Computed values

compound & space group & system & functional & remark & result \\
\hline
Pt$_3$Zn$_2$ & R$\bar{3}$m & (10$\bar{1}$1)-oriented surface, 9.7 Å film & LDA & doubtful: it includes the strain energy of another functional's geometry & surface energy σ 2.36 J/m2 \\
Pd$_9$In$_2$Sb & P4/mmm & - & r²SCAN+D3(BJ) & - & DOS within ~0.4 eV of E$_F$ 0.557 states/eV per atom \\